Computed values

tetragonal MgY2ScN in P4/mmm
functional: GGA-PBEsol
formation energy from the elements: -0.82 eV atom⁻¹

trigonal Ca2GeTe3 in P-3m1
functional: DFT-LDA
formation energy from the elements: -1.12 eV atom⁻¹

WMo3N4 in P3m1
functional: PET-OMat-S (machine-learned potential)
formation energy from the elements: -0.24 eV atom⁻¹

tetragonal ScB4N5 in I-4m2
functional: SevenNet-l3i5 (machine-learned potential)
formation energy from the elements: -0.96 eV atom⁻¹

hexagonal SrBaNI in P-6m2
functional: PBEsol+D3(BJ)
formation energy from the elements: -1.64 eV atom⁻¹

antiperovskite Ba3SnO
functional: MS0
formation energy from the elements: -1.55 eV atom⁻¹

monoclinic CsRbK2Cl4 in P2/m
functional: BEEF-vdW
formation energy from the elements: -2.12 eV atom⁻¹

rhombohedral Ga5N2AsSb2 in R3m
functional: HSE
formation energy from the elements: 0.09 eV atom⁻¹

tetragonal TaSbO5 in P4/n
functional: GGA-PBEsol
formation energy from the elements: -1.98 eV atom⁻¹

tetragonal MgCuN in P42/mmc
functional: MACE-MPA-0 (machine-learned potential)
formation energy from the elements: -0.30 eV atom⁻¹

tetragonal YPt5As in P4/mmm
functional: r²SCAN
formation energy from the elements: -0.78 eV atom⁻¹

rhombohedral In3Al2N2P3 in R3m
functional: vdW-DF-cx
remark: doubtful: it includes the strain energy of another functional's geometry
formation energy from the elements: -0.32 eV atom⁻¹